{"formula": "I41/amd ThSiO4(100) on I-42d CuGaS2(101)", "xc": "r2SCAN+rVV10 with HSE06 band edges", "VBO (ThSiO₄ − CuGaS₂) [eV]": -3.05, "CBO (ThSiO₄ − CuGaS₂) [eV]": 1.57}